Simulation summary

* Co(CH3C(O)CHC(CH2)O) adsorbate on CoSi2(111) with Si termination: rev-vdW-DF2 net adsorbate charge (Bader partitioning of the electron density) -1.36 e, adsorption-induced work function change at a coverage of one adsorbate per 1.12 nm² -1.00 eV, maximum harmonic vibrational wavenumber of the adsorbate 3094 1/cm
* BF adsorbed on the W (110) facet: rev-vdW-DF2 net adsorbate charge (Bader partitioning of the electron density) -0.54 e, adsorption-induced work function change at a coverage of one adsorbate per 1.14 nm² 0.27 eV, maximum harmonic vibrational wavenumber of the adsorbate 1184 1/cm
* CHCHCHC adsorbed on Ru(0001) precovered with 9.8 O per nm², 1.02 nm² cell: rev-vdW-DF2 net adsorbate charge (Bader partitioning of the electron density) -0.48 e, ΔΦ_ads -0.76 eV, maximum harmonic vibrational wavenumber of the adsorbate 3080 1/cm
* SiMe3(NMe2) adsorbed on TiN(111), with a full layer of O in the places of the next N, and H on one O in three, intact molecule, surface coverage 1.08 nm^-2: r²SCAN+rVV10 (remark: an idealized termination) Bader net charge on the adsorbed molecule or its fragments 0.13 e, change in work function on adsorption (ΔΦ) -0.64 eV
* SiF2 on bare TiO2 anatase (101), intact molecule, surface coverage 0.86 nm^-2: r²SCAN+rVV10 (remark: the gap nearly closes, so it's sensitive to the cell and method) Bader net charge on the adsorbed molecule or its fragments 1.62 e, ΔE_vac on adsorption -0.30 eV
* AlHMe2 adsorbed on bare NiAl(110), coverage 1.08 per nm², intact: r²SCAN+rVV10 (remark: partly dissociated, with a bond stretched by over 18%) Bader net charge on the adsorbed molecule or its fragments 0.26 e, change in work function on adsorption (ΔΦ) -0.16 eV
* CHCHCHCCH adsorbed on Al-terminated RuAl(100): rev-vdW-DF2 net adsorbate charge (Bader partitioning of the electron density) -3.08 e, adsorption-induced work function change at a coverage of one adsorbate per 1.07 nm² 0.34 eV, maximum harmonic vibrational wavenumber of the adsorbate 2983 1/cm
* CH3NHCH2CH on the mixed nickel/silicon-terminated NiSi (111) surface: rev-vdW-DF2 net adsorbate charge (Bader partitioning of the electron density) -1.29 e, adsorption-induced work function change at a coverage of one adsorbate per 1.16 nm² -1.11 eV, maximum harmonic vibrational wavenumber of the adsorbate 3194 1/cm
* Ti(CH2)(CH3)Cp2 adsorbed on Si/Ti-terminated C54-TiSi2(131) (axes a < b < c): rev-vdW-DF2 net adsorbate charge (Bader partitioning of the electron density) -1.04 e, adsorption-induced work function change at a coverage of one adsorbate per 1.84 nm² -0.80 eV, maximum harmonic vibrational wavenumber of the adsorbate 3158 1/cm
* AlMe2Cl adsorbed on β-Si3N4(10-10) with 4.5 NH2 and 4.5 NH per nm², intact molecule, surface coverage 0.76 nm^-2: r²SCAN+rVV10 Bader net charge on the adsorbed molecule or its fragments -0.01 e, ΔE_vac on adsorption 0.56 eV
* Ta(CH3C(CH2)(CH3)N) adsorbed on N-terminated ε-TaN(10-11): rev-vdW-DF2 net adsorbate charge (Bader partitioning of the electron density) -0.06 e, adsorption-induced work function change at a coverage of one adsorbate per 1.12 nm² -0.55 eV, maximum harmonic vibrational wavenumber of the adsorbate 3018 1/cm
* CH2C(CH)CH2 adsorbed on the Mo (111) facet: rev-vdW-DF2 net adsorbate charge (Bader partitioning of the electron density) -1.26 e, adsorption-induced work function change at a coverage of one adsorbate per 1.2 nm² -0.14 eV, maximum harmonic vibrational wavenumber of the adsorbate 3080 1/cm